| crystal | symmetry | system | method | remark | calculated band gap [eV] | observed |
|---|---|---|---|---|---|---|
| orthorhombic Li2SiO3 | Cmc2_1, No. 36 | -3.6% biaxial strain in the (001) plane, other dimensions held | PBE0@PBE | - | 8.40 | - |
| KNaGeAs2 | Ima2 | - | HSE06@PBE | - | 1.31 | - |
| MgAl2ZrO6 | R32 | at 3 GPa | PBE | - | 3.77 | - |
| tetragonal TiCaO3 | P4mm, No. 99 | on the lattice of PbTiO3 | GW (G₀W₀@PBE) | - | 4.19 | unstrained TiCaO3 (Pnma): band gap = 3.5 eV (approximate value) |
| KLaSn2O6 | P4/mmm | +6.75% shear strain between [110] and [001] | r2SCAN | - | 2.16 | - |
| ordered Hf0.5Zr0.5S2 | - | 2D sheet | HSE06@PBE | - | 2.05 | - |
| CsCl-type RbCl | - | -1% biaxial strain in the (110) plane | PBEsol+SOC | - | 4.97 | unstrained RbCl (rocksalt, Fm-3m): band gap = 8.2 eV (80 K, direct, Γ15(3/2)-Γ1 interband threshold, optical absorption) |
| CaCl2 | - | 2D sheet, -1.5% uniaxial strain in its plane, at right angles to a shortest lattice vector | LDA | - | 5.55 | - |
| tetragonal BiCd2Ba2AsF2 | P4mm, No. 99 | - | PBE+D3(BJ) | - | 0.48 | - |
| tetragonal ordered In0.5Al0.5Sb | P-4m2, No. 115 | at 8 GPa | HSE06+D3(BJ) | - | 1.38 | - |
| HfSnS4 | - | sheet | HSE06 | - | 1.15 | - |
| trigonal In3NP2 | P3m1, No. 156 | - | LDA (VWN) | - | 0.00 | - |
| cubic RbGeI3 | - | - | LDA | doubtful: the gap is so narrow that the bands may be crossed or inverted | 0.14 | - |
| Ca4ZnO5 | I4/mmm | +1.5% uniaxial strain along [001] | PBE | - | 2.34 | - |
| FeCoTe2 | Imm2 | -1.2% biaxial strain in the (001) plane | PBEsol | - | 0.00 | - |
| hexagonal K3Cl2I | P-6m2, No. 187 | - | PBEsol | - | 3.43 | - |
| Co2ZrSnH6 | Amm2 | -1.6% biaxial strain in the (001) plane | PBEsol | - | 0.00 | - |
| cubic GaCr3O | Pm-3m, No. 221 | - | r2SCAN | - | 0.00 | - |
| Hf3ZrO8 | P-4m2 | - | GW (G₀W₀@PBE) | - | 6.08 | - |
| monoclinic Al5InSb6 | Cm, No. 8 | - | HSE06@PBE | - | 1.30 | - |
| c-HfO2 | - | - | HSE06@PBE | - | 5.54 | HfO2 (monoclinic, P21/c): band gap = 5.7 eV |
| Cd3S2Se | P3m1 | -1% biaxial strain in the (0001) plane | GW (G₀W₀@PBE) | - | 1.26 | - |
| tetragonal CuPO2 | P4mm, No. 99 | - | PBE | - | 0.00 | - |
| trigonal Mo3Ti3C4Si2 | P3m1, No. 156 | +0.8% biaxial strain in the (0001) plane | PBEsol | - | 0.00 | - |